Computed values

crystal & space group & method & magnetization M [Bohr magnetons per atom] \\
\hline
Pd$_3$NiGe$_3$As & #6 & DFT-r2SCAN & 0.0 \\